binary-encounter-Bethe (BEB) theory on Hartree-Fock orbitals with an ωB97M-V threshold gives gaseous TiCl3(NHtBu) (name: (tert-butylamido)trichlorotitanium) (remark: not checked against measurements; Hartree-Fock's electronic state may differ from DFT's) a total electron-impact ionization cross section at 10 eV of 0.0523 Å², a total electron-impact ionization cross section at 12 eV of 0.310 Å², a total electron-impact ionization cross section at 15 eV of 2.03 Å², a total electron-impact ionization cross section at 20 eV of 7.54 Å², a total electron-impact ionization cross section at 30 eV of 15.5 Å² and a total electron-impact ionization cross section at 50 eV of 22.2 Å². binary-encounter-Bethe (BEB) theory on Hartree-Fock orbitals with an ωB97M-V threshold gives gaseous AsH2(NHtBu) (name: (tert-butylamino)arsine) (remark: not checked against measurements) a total electron-impact ionization cross section at 10 eV of 0.302 Å², a total electron-impact ionization cross section at 12 eV of 0.983 Å², a total electron-impact ionization cross section at 15 eV of 2.55 Å², a total electron-impact ionization cross section at 20 eV of 6.40 Å², a total electron-impact ionization cross section at 30 eV of 12.0 Å² and a total electron-impact ionization cross section at 50 eV of 16.6 Å². binary-encounter-Bethe (BEB) theory on Hartree-Fock orbitals with an ωB97M-V threshold gives gaseous Rh(CO)(PF3) (name: carbonyl(trifluorophosphine)rhodium) (remark: not checked against measurements; its ionization threshold is unsure; Hartree-Fock's electronic state may differ from DFT's) a total electron-impact ionization cross section at 10 eV of 0.174 Å², a total electron-impact ionization cross section at 12 eV of 0.701 Å², a total electron-impact ionization cross section at 15 eV of 1.74 Å², a total electron-impact ionization cross section at 20 eV of 3.57 Å², a total electron-impact ionization cross section at 30 eV of 7.40 Å² and a total electron-impact ionization cross section at 50 eV of 11.3 Å². binary-encounter-Bethe (BEB) theory on Hartree-Fock orbitals with an ωB97M-V threshold predicts that gaseous GaCl2(dmp) (name: dichloro(3-dimethylaminopropyl)gallium) (remark: not checked against measurements) has a total electron-impact ionization cross section at 10 eV of 0.0606 Å², a total electron-impact ionization cross section at 12 eV of 0.484 Å², a total electron-impact ionization cross section at 15 eV of 2.65 Å², a total electron-impact ionization cross section at 20 eV of 7.65 Å², a total electron-impact ionization cross section at 30 eV of 15.2 Å² and a total electron-impact ionization cross section at 50 eV of 21.7 Å². binary-encounter-Bethe (BEB) theory on Hartree-Fock orbitals with an ωB97M-V threshold predicts that gaseous PH2(NHtBu) (name: (tert-butylamino)phosphine) (remark: not checked against measurements) has a total electron-impact ionization cross section at 10 eV of 0.247 Å², a total electron-impact ionization cross section at 12 eV of 0.906 Å², a total electron-impact ionization cross section at 15 eV of 2.31 Å², a total electron-impact ionization cross section at 20 eV of 5.98 Å², a total electron-impact ionization cross section at 30 eV of 11.5 Å² and a total electron-impact ionization cross section at 50 eV of 16.0 Å². binary-encounter-Bethe (BEB) theory on Hartree-Fock orbitals with an ωB97M-V threshold gives gaseous SiClBr2 (name: dibromochlorosilyl radical) (remark: not checked against measurements) a total electron-impact ionization cross section at 10 eV of 0.155 Å², a total electron-impact ionization cross section at 12 eV of 0.459 Å², a total electron-impact ionization cross section at 15 eV of 2.22 Å², a total electron-impact ionization cross section at 20 eV of 5.75 Å², a total electron-impact ionization cross section at 30 eV of 10.1 Å² and a total electron-impact ionization cross section at 50 eV of 13.1 Å². binary-encounter-Bethe (BEB) theory on Hartree-Fock orbitals with an ωB97M-V threshold predicts that gaseous LaMeCl2 (name: dichloro(methyl)lanthanum) (remark: not checked against measurements; Hartree-Fock's electronic state may differ from DFT's) has a total electron-impact ionization cross section at 10 eV of 0.184 Å², a total electron-impact ionization cross section at 12 eV of 0.601 Å², a total electron-impact ionization cross section at 15 eV of 2.88 Å², a total electron-impact ionization cross section at 20 eV of 6.59 Å², a total electron-impact ionization cross section at 30 eV of 10.9 Å² and a total electron-impact ionization cross section at 50 eV of 14.4 Å². binary-encounter-Bethe (BEB) theory on Hartree-Fock orbitals with an ωB97M-V threshold gives gaseous NC4H8 (name: the neutral radical of the pyrrolidino ligand) (remark: not checked against measurements) a total electron-impact ionization cross section at 10 eV of 0.0778 Å², a total electron-impact ionization cross section at 12 eV of 0.279 Å², a total electron-impact ionization cross section at 15 eV of 1.14 Å², a total electron-impact ionization cross section at 20 eV of 3.48 Å², a total electron-impact ionization cross section at 30 eV of 7.30 Å² and a total electron-impact ionization cross section at 50 eV of 10.7 Å². binary-encounter-Bethe (BEB) theory on Hartree-Fock orbitals with an ωB97M-V threshold predicts that gaseous AlHBr (name: bromohydridoaluminium) (remark: not checked against measurements) has a total electron-impact ionization cross section at 10 eV of 0.365 Å², a total electron-impact ionization cross section at 12 eV of 0.834 Å², a total electron-impact ionization cross section at 15 eV of 2.29 Å², a total electron-impact ionization cross section at 20 eV of 4.48 Å², a total electron-impact ionization cross section at 30 eV of 6.79 Å² and a total electron-impact ionization cross section at 50 eV of 8.01 Å². binary-encounter-Bethe (BEB) theory on Hartree-Fock orbitals with an ωB97M-V threshold predicts that gaseous BCl(NH2) (name: amidochloroboron) (remark: not checked against measurements) has a total electron-impact ionization cross section at 10 eV of 0.216 Å², a total electron-impact ionization cross section at 12 eV of 0.452 Å², a total electron-impact ionization cross section at 15 eV of 1.25 Å², a total electron-impact ionization cross section at 20 eV of 2.86 Å², a total electron-impact ionization cross section at 30 eV of 5.21 Å² and a total electron-impact ionization cross section at 50 eV of 7.12 Å². binary-encounter-Bethe (BEB) theory on Hartree-Fock orbitals with an ωB97M-V threshold predicts that gaseous PtBr(CO) (name: bromo(carbonyl)platinum) (remark: not checked against measurements; Hartree-Fock's electronic state may differ from DFT's) has a total electron-impact ionization cross section at 10 eV of 0.119 Å², a total electron-impact ionization cross section at 12 eV of 0.859 Å², a total electron-impact ionization cross section at 15 eV of 2.50 Å², a total electron-impact ionization cross section at 20 eV of 5.11 Å², a total electron-impact ionization cross section at 30 eV of 8.73 Å² and a total electron-impact ionization cross section at 50 eV of 11.6 Å². binary-encounter-Bethe (BEB) theory on Hartree-Fock orbitals with an ωB97M-V threshold predicts that gaseous Co(SiH3)(CO) (name: carbonyl(silyl)cobalt) (remark: not checked against measurements; its ionization threshold is unsure; Hartree-Fock's electronic state may differ from DFT's) has a total electron-impact ionization cross section at 10 eV of 0.387 Å², a total electron-impact ionization cross section at 12 eV of 1.03 Å², a total electron-impact ionization cross section at 15 eV of 2.50 Å², a total electron-impact ionization cross section at 20 eV of 4.62 Å², a total electron-impact ionization cross section at 30 eV of 7.77 Å² and a total electron-impact ionization cross section at 50 eV of 10.1 Å². binary-encounter-Bethe (BEB) theory on Hartree-Fock orbitals with an ωB97M-V threshold predicts that gaseous RuO(OH) (name: hydroxooxoruthenium) (remark: not checked against measurements; Hartree-Fock's electronic state may differ from DFT's; a ground state's spin is unsure) has a total electron-impact ionization cross section at 10 eV of 0.0746 Å², a total electron-impact ionization cross section at 12 eV of 0.247 Å², a total electron-impact ionization cross section at 15 eV of 0.989 Å², a total electron-impact ionization cross section at 20 eV of 2.63 Å², a total electron-impact ionization cross section at 30 eV of 5.05 Å² and a total electron-impact ionization cross section at 50 eV of 7.23 Å². binary-encounter-Bethe (BEB) theory on Hartree-Fock orbitals with an ωB97M-V threshold gives gaseous WOS (name: oxosulfidotungsten) (remark: not checked against measurements; Hartree-Fock's electronic state may differ from DFT's; a ground state's spin is unsure; spin-contaminated) a total electron-impact ionization cross section at 10 eV of 0.354 Å², a total electron-impact ionization cross section at 12 eV of 1.05 Å², a total electron-impact ionization cross section at 15 eV of 2.53 Å², a total electron-impact ionization cross section at 20 eV of 4.91 Å², a total electron-impact ionization cross section at 30 eV of 7.76 Å² and a total electron-impact ionization cross section at 50 eV of 9.74 Å². binary-encounter-Bethe (BEB) theory on Hartree-Fock orbitals with an ωB97M-V threshold predicts that gaseous RhF (name: rhodium monofluoride) (remark: not checked against measurements; Hartree-Fock's electronic state may differ from DFT's) has a total electron-impact ionization cross section at 10 eV of 0.0310 Å², a total electron-impact ionization cross section at 12 eV of 0.252 Å², a total electron-impact ionization cross section at 15 eV of 0.963 Å², a total electron-impact ionization cross section at 20 eV of 2.40 Å², a total electron-impact ionization cross section at 30 eV of 4.33 Å² and a total electron-impact ionization cross section at 50 eV of 6.01 Å². binary-encounter-Bethe (BEB) theory on Hartree-Fock orbitals with an ωB97M-V threshold gives gaseous GaMe2(CH2tBu) (name: dimethyl(neopentyl)gallium) (remark: not checked against measurements) a total electron-impact ionization cross section at 10 eV of 0.154 Å², a total electron-impact ionization cross section at 12 eV of 0.678 Å², a total electron-impact ionization cross section at 15 eV of 2.40 Å², a total electron-impact ionization cross section at 20 eV of 7.49 Å², a total electron-impact ionization cross section at 30 eV of 14.8 Å² and a total electron-impact ionization cross section at 50 eV of 20.9 Å². binary-encounter-Bethe (BEB) theory on Hartree-Fock orbitals with an ωB97M-V threshold gives gaseous WO2(NMe2) (name: (dimethylamido)dioxotungsten) (remark: not checked against measurements; Hartree-Fock's electronic state may differ from DFT's) a total electron-impact ionization cross section at 10 eV of 0.0976 Å², a total electron-impact ionization cross section at 12 eV of 0.321 Å², a total electron-impact ionization cross section at 15 eV of 1.17 Å², a total electron-impact ionization cross section at 20 eV of 3.79 Å², a total electron-impact ionization cross section at 30 eV of 8.14 Å² and a total electron-impact ionization cross section at 50 eV of 12.1 Å². binary-encounter-Bethe (BEB) theory on Hartree-Fock orbitals with an ωB97M-V threshold predicts that gaseous CdBr (name: cadmium monobromide) (remark: not checked against measurements) has a total electron-impact ionization cross section at 10 eV of 0.246 Å², a total electron-impact ionization cross section at 12 eV of 1.06 Å², a total electron-impact ionization cross section at 15 eV of 2.65 Å², a total electron-impact ionization cross section at 20 eV of 4.57 Å², a total electron-impact ionization cross section at 30 eV of 6.90 Å² and a total electron-impact ionization cross section at 50 eV of 8.52 Å². binary-encounter-Bethe (BEB) theory on Hartree-Fock orbitals with an ωB97M-V threshold predicts that gaseous BBrI2 (name: bromodiiodoborane) (remark: not checked against measurements) has a total electron-impact ionization cross section at 10 eV of 0.104 Å², a total electron-impact ionization cross section at 12 eV of 1.25 Å², a total electron-impact ionization cross section at 15 eV of 3.96 Å², a total electron-impact ionization cross section at 20 eV of 8.07 Å², a total electron-impact ionization cross section at 30 eV of 12.7 Å² and a total electron-impact ionization cross section at 50 eV of 15.4 Å². binary-encounter-Bethe (BEB) theory on Hartree-Fock orbitals with an ωB97M-V threshold gives gaseous RuCl2(CO) (name: carbonyldichlororuthenium) (remark: not checked against measurements; Hartree-Fock's electronic state may differ from DFT's) a total electron-impact ionization cross section at 10 eV of 0.0217 Å², a total electron-impact ionization cross section at 12 eV of 0.202 Å², a total electron-impact ionization cross section at 15 eV of 1.55 Å², a total electron-impact ionization cross section at 20 eV of 4.32 Å², a total electron-impact ionization cross section at 30 eV of 8.42 Å² and a total electron-impact ionization cross section at 50 eV of 11.9 Å². binary-encounter-Bethe (BEB) theory on Hartree-Fock orbitals with an ωB97M-V threshold predicts that gaseous SiCl3(dmae) (name: trichloro(2-dimethylaminoethoxy)silane) (remark: not checked against measurements) has a total electron-impact ionization cross section at 10 eV of 0.194 Å², a total electron-impact ionization cross section at 12 eV of 0.499 Å², a total electron-impact ionization cross section at 15 eV of 2.28 Å², a total electron-impact ionization cross section at 20 eV of 7.54 Å², a total electron-impact ionization cross section at 30 eV of 15.7 Å² and a total electron-impact ionization cross section at 50 eV of 23.0 Å². binary-encounter-Bethe (BEB) theory on Hartree-Fock orbitals with an ωB97M-V threshold predicts that gaseous ScH(NHMe)2 (name: hydridobis(methylamido)scandium) (remark: not checked against measurements; Hartree-Fock's electronic state may differ from DFT's) has a total electron-impact ionization cross section at 10 eV of 0.273 Å², a total electron-impact ionization cross section at 12 eV of 1.18 Å², a total electron-impact ionization cross section at 15 eV of 2.79 Å², a total electron-impact ionization cross section at 20 eV of 6.01 Å², a total electron-impact ionization cross section at 30 eV of 10.4 Å² and a total electron-impact ionization cross section at 50 eV of 14.0 Å². binary-encounter-Bethe (BEB) theory on Hartree-Fock orbitals with an ωB97M-V threshold predicts that gaseous TaMe5 (name: pentamethyltantalum) (remark: not checked against measurements; Hartree-Fock's electronic state may differ from DFT's) has a total electron-impact ionization cross section at 10 eV of 0.350 Å², a total electron-impact ionization cross section at 12 eV of 1.13 Å², a total electron-impact ionization cross section at 15 eV of 3.05 Å², a total electron-impact ionization cross section at 20 eV of 8.01 Å², a total electron-impact ionization cross section at 30 eV of 14.6 Å² and a total electron-impact ionization cross section at 50 eV of 19.6 Å². binary-encounter-Bethe (BEB) theory on Hartree-Fock orbitals with an ωB97M-V threshold predicts that gaseous Ge(SH)3 (name: tris(sulfanyl)germanium) (remark: not checked against measurements) has a total electron-impact ionization cross section at 10 eV of 0.312 Å², a total electron-impact ionization cross section at 12 eV of 1.19 Å², a total electron-impact ionization cross section at 15 eV of 3.47 Å², a total electron-impact ionization cross section at 20 eV of 7.31 Å², a total electron-impact ionization cross section at 30 eV of 11.9 Å² and a total electron-impact ionization cross section at 50 eV of 15.0 Å². binary-encounter-Bethe (BEB) theory on Hartree-Fock orbitals with an ωB97M-V threshold gives gaseous HfCp(NH2)3 (name: triamido(cyclopentadienyl)hafnium) (remark: not checked against measurements; Hartree-Fock's electronic state may differ from DFT's) a total electron-impact ionization cross section at 10 eV of 0.415 Å², a total electron-impact ionization cross section at 12 eV of 1.77 Å², a total electron-impact ionization cross section at 15 eV of 3.99 Å², a total electron-impact ionization cross section at 20 eV of 8.68 Å², a total electron-impact ionization cross section at 30 eV of 15.5 Å² and a total electron-impact ionization cross section at 50 eV of 21.3 Å². binary-encounter-Bethe (BEB) theory on Hartree-Fock orbitals with an ωB97M-V threshold predicts that gaseous P(NH2)3 (name: triaminophosphine) (remark: not checked against measurements) has a total electron-impact ionization cross section at 10 eV of 0.338 Å², a total electron-impact ionization cross section at 12 eV of 0.888 Å², a total electron-impact ionization cross section at 15 eV of 2.04 Å², a total electron-impact ionization cross section at 20 eV of 4.15 Å², a total electron-impact ionization cross section at 30 eV of 7.47 Å² and a total electron-impact ionization cross section at 50 eV of 10.3 Å². binary-encounter-Bethe (BEB) theory on Hartree-Fock orbitals with an ωB97M-V threshold gives gaseous MoO2(NEtMe) (name: (ethylmethylamido)dioxomolybdenum) (remark: not checked against measurements; Hartree-Fock's electronic state may differ from DFT's) a total electron-impact ionization cross section at 10 eV of 0.149 Å², a total electron-impact ionization cross section at 12 eV of 0.415 Å², a total electron-impact ionization cross section at 15 eV of 1.36 Å², a total electron-impact ionization cross section at 20 eV of 4.48 Å², a total electron-impact ionization cross section at 30 eV of 9.61 Å² and a total electron-impact ionization cross section at 50 eV of 14.3 Å². binary-encounter-Bethe (BEB) theory on Hartree-Fock orbitals with an ωB97M-V threshold predicts that gaseous MoCl2(NMe2) (name: dichloro(dimethylamido)molybdenum) (remark: not checked against measurements; Hartree-Fock's electronic state may differ from DFT's) has a total electron-impact ionization cross section at 10 eV of 0.175 Å², a total electron-impact ionization cross section at 12 eV of 0.580 Å², a total electron-impact ionization cross section at 15 eV of 2.45 Å², a total electron-impact ionization cross section at 20 eV of 6.48 Å², a total electron-impact ionization cross section at 30 eV of 12.2 Å² and a total electron-impact ionization cross section at 50 eV of 16.8 Å². binary-encounter-Bethe (BEB) theory on Hartree-Fock orbitals with an ωB97M-V threshold predicts that gaseous ZnMe(iPr) (name: isopropyl(methyl)zinc) (remark: not checked against measurements) has a total electron-impact ionization cross section at 10 eV of 0.252 Å², a total electron-impact ionization cross section at 12 eV of 0.696 Å², a total electron-impact ionization cross section at 15 eV of 2.00 Å², a total electron-impact ionization cross section at 20 eV of 5.16 Å², a total electron-impact ionization cross section at 30 eV of 9.66 Å² and a total electron-impact ionization cross section at 50 eV of 13.4 Å². binary-encounter-Bethe (BEB) theory on Hartree-Fock orbitals with an ωB97M-V threshold gives gaseous CFClI (name: chlorofluoroiodomethyl radical) (remark: not checked against measurements) a total electron-impact ionization cross section at 10 eV of 0.150 Å², a total electron-impact ionization cross section at 12 eV of 0.652 Å², a total electron-impact ionization cross section at 15 eV of 1.93 Å², a total electron-impact ionization cross section at 20 eV of 4.16 Å², a total electron-impact ionization cross section at 30 eV of 7.24 Å² and a total electron-impact ionization cross section at 50 eV of 9.69 Å². binary-encounter-Bethe (BEB) theory on Hartree-Fock orbitals with an ωB97M-V threshold predicts that gaseous WCl5(NCMe) (name: (acetonitrile)pentachlorotungsten) (remark: not checked against measurements; its ionization threshold is unsure; Hartree-Fock's electronic state may differ from DFT's) has a total electron-impact ionization cross section at 10 eV of 0.162 Å², a total electron-impact ionization cross section at 12 eV of 0.492 Å², a total electron-impact ionization cross section at 15 eV of 3.05 Å², a total electron-impact ionization cross section at 20 eV of 8.91 Å², a total electron-impact ionization cross section at 30 eV of 17.1 Å² and a total electron-impact ionization cross section at 50 eV of 23.9 Å². binary-encounter-Bethe (BEB) theory on Hartree-Fock orbitals with an ωB97M-V threshold gives gaseous NOI (name: iodooxonitrogen) (remark: not checked against measurements) a total electron-impact ionization cross section at 10 eV of 0.0869 Å², a total electron-impact ionization cross section at 12 eV of 1.01 Å², a total electron-impact ionization cross section at 15 eV of 2.39 Å², a total electron-impact ionization cross section at 20 eV of 4.03 Å², a total electron-impact ionization cross section at 30 eV of 6.22 Å² and a total electron-impact ionization cross section at 50 eV of 7.82 Å².